Computed values

r2SCAN+U run on O4-LiCoO2 (P63mc), no spin finished: density = 4.89 g/cm³; vs experiment: LiCoO2 (layered, R-3m): density 5.1 g/cm³ (theoretical density)
r2SCAN+D4 run on beta-antimony tribromide finished: density = 4.35 g/cm³, energy relative to competing phases = -257 meV atom⁻¹; vs experiment: SbBr3 (phase not stated): density 4.35 g/cm³ (298 K)
DFT-r2SCAN run on monoclinic thallium gold hafnium telluride TlAuHfTe₃ (P2₁/m) finished: density = 8.84 g/cm³, energy relative to competing phases = 10 meV atom⁻¹, cohesive energy of the solid = 3.73 eV atom⁻¹
r2SCAN+rVV10 run on tetragonal palladium thallium iodide PdTl₄I₂ (I4/mmm) finished: density = 7.84 g/cm³, energy relative to competing phases = 104 meV atom⁻¹, cohesive energy of the solid = 2.78 eV atom⁻¹, DOS at the Fermi level = 0.09 per eV per atom